Formula, Symmetry, System, Theory, Remark, Result
Sr2Pt5Ag5, Pmmm, "Li substituting for Ag (12-fold site), 1 in 10", r²SCAN, -, lattice constant a 4.484 Å; lattice constant b 5.512 Å; lattice constant c 9.532 Å; mean distance from the doped site to its 12 nearest neighbours 2.951 Å; change in volume per atom -0.887 %
tetragonal CoGa2Mn, I4/mmm, "neutral Co vacancy, 32-atom supercell, elemental reference states", PBEsol, -, defect formation energy 1.13 eV
Mg2LaInSi, I4mm, "(100) surface, 6.6 Å film", AM05, -, work function 3.14 eV
Hf2ZrTiN4, R-3m, "(11-20) surface, 6.3 Å film", optPBE-vdW, doubtful: it includes the strain energy of another functional's geometry, surface energy 2.86 J/m²